RuSeTe in Pmn21
functional: PET-OMAD-S (machine-learned potential)
enthalpy of formation: -0.36 eV per atom

(11-20)-oriented KNbS2 surface in P6_3/mmc, 5.1 Å film
functional: GGA-PBEsol
mean nearest-neighbor separation: 2.595 Å
film thickness measured between the outermost atomic centers: 4.501 Å
minimum atomic pair distance r_min: 2.365 Å